Simulation summary

formula & space group & method & result \\
\hline
Mg2HfSn & P4/mmm & DFT-r2SCAN & G 51.6 GPa; elastic modulus (E) 126 GPa; Poisson coefficient 0.22; density ρ 6.87 g/cm^3; bulk modulus B 76.0 GPa; AU 0.13 \\
Sc2AgSn4 & I4/mmm & DFT-r2SCAN & Vzz at the Sn nucleus 18.6 ×10²¹ V/m²; ηQ(Sn) 0.94 \\